Computed values

1. LaMg2Bi2 (P-3m1): r2SCAN+rVV10 Mg quadrupolar coupling magnitude 0.573 MHz, highest zero-field quadrupole resonance frequency of the Mg nuclei 0.172 MHz, principal component of the electric field gradient at the bismuth site -2.42 ×10²¹ V/m², EFG asymmetry (Bi) 0.00, Bi quadrupolar coupling magnitude 24.7 MHz, highest zero-field quadrupole resonance frequency of the Bi nuclei 4.11 MHz
2. RbLaSe2 (P63/mmc): r2SCAN+rVV10 La quadrupolar coupling magnitude 20.9 MHz, highest zero-field quadrupole resonance frequency of the La nuclei 4.47 MHz, principal component of the electric field gradient at the selenium site 0.43 ×10²¹ V/m², EFG asymmetry (Se) 0.00